Simulation summary

| compound | system | method | remark | result |
|---|---|---|---|---|
| O abstraction from adsorbed cyclo[CH(O)CHCHCHCH] by the Rh(211) surface to form Cp(ads) and O(ads) | - | harmonic transition-state theory on RPBE//rev-vdW-DF2 | - | log₁₀ of the forward rate constant kf (s⁻¹) at 200 °C 4.7; log₁₀ of the forward rate constant kf (s⁻¹) at 300 °C 6.2; log₁₀ of the forward rate constant kf (s⁻¹) at 400 °C 7.2; log10 kb (s⁻¹ per site, unit coverages) at 300 °C -2.8 |
| *CHC(C)O + *O → *CC(C)O + *OH on Ru(10-15) | - | harmonic transition-state theory on r2SCAN+rVV10//rev-vdW-DF2 | the same calculation in rev-vdW-DF2 missed its lab check on barriers | log10 of the forward reaction rate per site in s⁻¹ at unit coverages and 200 °C -3.9; log10 of the forward reaction rate per site in s⁻¹ at unit coverages and 300 °C -0.9; log10 of the forward reaction rate per site in s⁻¹ at unit coverages and 400 °C 1.3; log10 kb (s⁻¹ per site, unit coverages) at 300 °C 2.2 |
| scission of chemisorbed CH3C(O)CCCH2 into adsorbed CH3CCCCH2 and adsorbed O on CsCl-type RuSi(110) with Ru/Si termination | - | harmonic transition-state theory on r2SCAN+rVV10//rev-vdW-DF2 | the same calculation in rev-vdW-DF2 missed its lab check on barriers | log₁₀ of the forward rate constant kf (s⁻¹) at 200 °C 1.2; log₁₀ of the forward rate constant kf (s⁻¹) at 300 °C 3.3; log₁₀ of the forward rate constant kf (s⁻¹) at 400 °C 4.8; log10 kb (s⁻¹ per site, unit coverages) at 300 °C 6.6 |
| AlH3(N(CH3)3)* → AlH3* + N(CH3)3* on the Mo(110) surface | - | harmonic transition-state theory on optB88-vdW//rev-vdW-DF2 | the same calculation in rev-vdW-DF2 missed its lab check on barriers; the barrier may be too low, as DFT didn't follow the whole path; it probably has a faster way to split | log₁₀ of the forward rate constant kf (s⁻¹) at 200 °C -0.9; log₁₀ of the forward rate constant kf (s⁻¹) at 300 °C 1.5; log₁₀ of the forward rate constant kf (s⁻¹) at 400 °C 3.2; log10 kb (s⁻¹ per site, unit coverages) at 300 °C 5.2; log10 of the reaction probability per incident gas molecule at 300 °C 0.0 |
| reaction TiCpCl3* + SiI3* → TiCpCl2* + SiClI3* on Si-terminated TiSi(210) (axes b < c < a) | - | harmonic transition-state theory on rev-vdW-DF2 | this method missed its lab check on barriers; an adsorbate has partly split; a lower path, on which other bonds change too, may exist; a much lower path may exist; further bonds break past the saddle | log10 of the forward reaction rate per site in s⁻¹ at unit coverages and 200 °C 0.2; log10 of the forward reaction rate per site in s⁻¹ at unit coverages and 300 °C 2.3; log10 of the forward reaction rate per site in s⁻¹ at unit coverages and 400 °C 3.7; log10 kb (s⁻¹ per site, unit coverages) at 300 °C 3.2 |
| the reaction CH3CH(CH3)NC(CH3)NC(CH2)CH3* → CH3CH(CH3)NC(CH3)NC(CH)CH3* + H* on Al/Ni-terminated NiAl(110) | - | harmonic transition-state theory on rev-vdW-DF2 | this method missed its lab check on barriers | log₁₀ of the forward rate constant kf (s⁻¹) at 200 °C 6.9; log₁₀ of the forward rate constant kf (s⁻¹) at 300 °C 8.1; log₁₀ of the forward rate constant kf (s⁻¹) at 400 °C 9.0; log10 kb (s⁻¹ per site, unit coverages) at 300 °C 5.8 |
| surface decomposition of CHNH2* to CHNH* + H* on the Al termination of Al3Ti(110) | - | harmonic transition-state theory on rev-vdW-DF2 | this method missed its lab check on barriers | log₁₀ of the forward rate constant kf (s⁻¹) at 200 °C 4.8; log₁₀ of the forward rate constant kf (s⁻¹) at 300 °C 6.2; log₁₀ of the forward rate constant kf (s⁻¹) at 400 °C 7.1; log10 kb (s⁻¹ per site, unit coverages) at 300 °C 2.7 |
| reaction RhCl3* → RhCl2* + Cl* on Si-terminated MnP-type RhSi(011) (axes b < a < c) precovered with 3.8 N(CH3)2 per nm² | 1.58 nm² cell | harmonic transition-state theory on r2SCAN+rVV10//rev-vdW-DF2 | the same calculation in rev-vdW-DF2 missed its lab check on clean surfaces' barriers; the layer rearranges into a higher form than its reference, and a lower one may exist; an adsorbed state may be short-lived; it may split as it lands; may be too fast, as any rise to the separated fragments isn't counted | log₁₀ of the forward rate constant kf (s⁻¹) at 200 °C 10.0; log₁₀ of the forward rate constant kf (s⁻¹) at 300 °C 10.5; log₁₀ of the forward rate constant kf (s⁻¹) at 400 °C 10.8 |
| the reaction COOH* → CO2* + H* on Pt(111) | - | harmonic transition-state theory on optB88-vdW//rev-vdW-DF2 | the same calculation in rev-vdW-DF2 missed its lab check on barriers | log₁₀ of the forward rate constant kf (s⁻¹) at 200 °C 8.0; log₁₀ of the forward rate constant kf (s⁻¹) at 300 °C 9.1; log₁₀ of the forward rate constant kf (s⁻¹) at 400 °C 9.8; log10 kb (s⁻¹ per site, unit coverages) at 300 °C 5.0 |
| reaction Al(EtCp)* → Al* + (EtCp)* on Al/Co-terminated CoAl(110) | - | harmonic transition-state theory on r2SCAN+rVV10//rev-vdW-DF2 | the same calculation in rev-vdW-DF2 missed its lab check on barriers; DFT didn't follow the whole path; the slab's lower magnetic state isn't used | log₁₀ of the forward rate constant kf (s⁻¹) at 200 °C 1.8; log₁₀ of the forward rate constant kf (s⁻¹) at 300 °C 3.6; log₁₀ of the forward rate constant kf (s⁻¹) at 400 °C 4.9; log10 kb (s⁻¹ per site, unit coverages) at 300 °C 7.6; log10 of the reaction probability per incident gas molecule at 300 °C 0.0 |
| elementary step CH3OH* + * → CH3O* + H* on θ-CuAl2(001) with Al termination | - | harmonic transition-state theory on r2SCAN+rVV10//rev-vdW-DF2 | the same calculation in rev-vdW-DF2 missed its lab check on barriers | log₁₀ of the forward rate constant kf (s⁻¹) at 200 °C 10.9; log₁₀ of the forward rate constant kf (s⁻¹) at 300 °C 11.3; log₁₀ of the forward rate constant kf (s⁻¹) at 400 °C 11.5; log10 kb (s⁻¹ per site, unit coverages) at 300 °C 1.0; log10 of the reaction probability per incident gas molecule at 300 °C 0.0 |
| surface decomposition of NH3* to NH2* + H* on the Si termination of NiSi2(111) | - | harmonic transition-state theory on rev-vdW-DF2 | this method missed its lab check on barriers | log₁₀ of the forward rate constant kf (s⁻¹) at 200 °C 4.8; log₁₀ of the forward rate constant kf (s⁻¹) at 300 °C 6.1; log₁₀ of the forward rate constant kf (s⁻¹) at 400 °C 6.9; log10 kb (s⁻¹ per site, unit coverages) at 300 °C 2.3; log10 of the reaction probability per incident gas molecule at 300 °C -3.2 |
| Ir(CH2CHCHCH2)* → Ir* + CH2CHCHCH2* on the Ir(211) surface | - | harmonic transition-state theory on r2SCAN+rVV10//rev-vdW-DF2 | the same calculation in rev-vdW-DF2 missed its lab check on barriers; the barrier may be too low, as DFT didn't follow the whole path; the saddle is mainly another motion than the bond's breaking | log₁₀ of the forward rate constant kf (s⁻¹) at 200 °C 2.0; log₁₀ of the forward rate constant kf (s⁻¹) at 300 °C 3.8; log₁₀ of the forward rate constant kf (s⁻¹) at 400 °C 5.1; log10 kb (s⁻¹ per site, unit coverages) at 300 °C 3.7 |
| decomposition of chemisorbed or physisorbed CH3NH2 to surface-bound CH3NH and H on N/Ti-terminated TiN(100) | - | harmonic transition-state theory on RPBE//rev-vdW-DF2 | - | log₁₀ of the forward rate constant kf (s⁻¹) at 200 °C 2.6; log₁₀ of the forward rate constant kf (s⁻¹) at 300 °C 4.4; log₁₀ of the forward rate constant kf (s⁻¹) at 400 °C 5.7; log10 kb (s⁻¹ per site, unit coverages) at 300 °C 7.9; log10 of the reaction probability per incident gas molecule at 300 °C -9.7 |
| surface decomposition of MoO2Cl2* to MoO2Cl* + Cl* on the Si termination of tetragonal-phase MoSi2(112) | - | harmonic transition-state theory on RPBE//rev-vdW-DF2 | - | log₁₀ of the forward rate constant kf (s⁻¹) at 200 °C 10.8; log₁₀ of the forward rate constant kf (s⁻¹) at 300 °C 11.1; log₁₀ of the forward rate constant kf (s⁻¹) at 400 °C 11.4; log10 of the reaction probability per incident gas molecule at 300 °C 0.0 |
| reaction Ti(CH3CH(CH3)O)* + H* → Ti* + CH3CH(CH3)OH* on Si-terminated C49-TiSi2(021) (axes a < c < b) | - | harmonic transition-state theory on RPBE//rev-vdW-DF2 | only an estimate, as no saddle converged | log10 of the forward reaction rate per site in s⁻¹ at unit coverages and 200 °C -11.7; log10 of the forward reaction rate per site in s⁻¹ at unit coverages and 300 °C -7.4; log10 of the forward reaction rate per site in s⁻¹ at unit coverages and 400 °C -4.4; log10 kb (s⁻¹ per site, unit coverages) at 300 °C 10.0 |
| surface decomposition of SiCl3* to SiCl2* + Cl* on the Si termination of Mo3Si(110) | - | harmonic transition-state theory on rev-vdW-DF2 | this method missed its lab check on barriers | log₁₀ of the forward rate constant kf (s⁻¹) at 200 °C 9.5; log₁₀ of the forward rate constant kf (s⁻¹) at 300 °C 10.1; log₁₀ of the forward rate constant kf (s⁻¹) at 400 °C 10.6; log10 kb (s⁻¹ per site, unit coverages) at 300 °C 10.7 |
| reaction NH2* + O* → NH* + OH* on Si-terminated TaSi2(10-12) | - | harmonic transition-state theory on r2SCAN+rVV10//rev-vdW-DF2 | the same calculation in rev-vdW-DF2 missed its lab check on barriers; the surface itself rearranges; the barrier may be too low, as DFT didn't follow the whole path | log10 of the forward reaction rate per site in s⁻¹ at unit coverages and 200 °C 0.9; log10 of the forward reaction rate per site in s⁻¹ at unit coverages and 300 °C 2.9; log10 of the forward reaction rate per site in s⁻¹ at unit coverages and 400 °C 4.4; log10 kb (s⁻¹ per site, unit coverages) at 300 °C 6.8 |
| reaction SiI3* → SiI2* + I* on Si-terminated ZrSi2(021) (axes c < a < b) | - | harmonic transition-state theory on optB88-vdW//rev-vdW-DF2 | the same calculation in rev-vdW-DF2 missed its lab check on barriers; no saddle, as the path falls straight to the products | log₁₀ of the forward rate constant kf (s⁻¹) at 200 °C 12.6; log₁₀ of the forward rate constant kf (s⁻¹) at 300 °C 12.6; log₁₀ of the forward rate constant kf (s⁻¹) at 400 °C 12.6; log10 kb (s⁻¹ per site, unit coverages) at 300 °C 5.2 |
| conversion of CH* + O* to OH* + C* on the Co(0001) slab | - | harmonic transition-state theory on rev-vdW-DF2 | this method missed its lab check on barriers | log10 of the forward reaction rate per site in s⁻¹ at unit coverages and 200 °C -2.9; log10 of the forward reaction rate per site in s⁻¹ at unit coverages and 300 °C -0.1; log10 of the forward reaction rate per site in s⁻¹ at unit coverages and 400 °C 1.9; log10 kb (s⁻¹ per site, unit coverages) at 300 °C 5.0 |
| Ni(PF3)2(ads) → Ni(PF3)(ads) + PF3(ads) on mixed-terminated (Ni/Si) NiSi(111) | - | harmonic transition-state theory on optB88-vdW//rev-vdW-DF2 | the same calculation in rev-vdW-DF2 missed its lab check on barriers | log₁₀ of the forward rate constant kf (s⁻¹) at 200 °C 9.0; log₁₀ of the forward rate constant kf (s⁻¹) at 300 °C 9.7; log₁₀ of the forward rate constant kf (s⁻¹) at 400 °C 10.2; log10 kb (s⁻¹ per site, unit coverages) at 300 °C 5.9 |
| the reaction SiH2CH3* → CH3* + SiH2* on Si-terminated CoSi2(111) | - | harmonic transition-state theory on r2SCAN+rVV10//rev-vdW-DF2 | the same calculation in rev-vdW-DF2 missed its lab check on barriers | log₁₀ of the forward rate constant kf (s⁻¹) at 200 °C 5.5; log₁₀ of the forward rate constant kf (s⁻¹) at 300 °C 6.6; log₁₀ of the forward rate constant kf (s⁻¹) at 400 °C 7.4; log10 kb (s⁻¹ per site, unit coverages) at 300 °C 5.0 |
| Mo(OH)Cl2* dissociation to Mo(OH)Cl* and Cl* on the Mo/N termination of β-Mo2N(001) | - | harmonic transition-state theory on RPBE//rev-vdW-DF2 | - | log₁₀ of the forward rate constant kf (s⁻¹) at 200 °C 12.3; log₁₀ of the forward rate constant kf (s⁻¹) at 300 °C 12.4; log₁₀ of the forward rate constant kf (s⁻¹) at 400 °C 12.4; log10 kb (s⁻¹ per site, unit coverages) at 300 °C 10.5 |
| decomposition of chemisorbed or physisorbed CH3C(C)NC to surface-bound CH2C(C)NC and H on Co/Si-terminated CoSi(100) | - | harmonic transition-state theory on optB88-vdW//rev-vdW-DF2 | the same calculation in rev-vdW-DF2 missed its lab check on barriers | log₁₀ of the forward rate constant kf (s⁻¹) at 200 °C 5.7; log₁₀ of the forward rate constant kf (s⁻¹) at 300 °C 6.9; log₁₀ of the forward rate constant kf (s⁻¹) at 400 °C 7.8; log10 kb (s⁻¹ per site, unit coverages) at 300 °C 9.2 |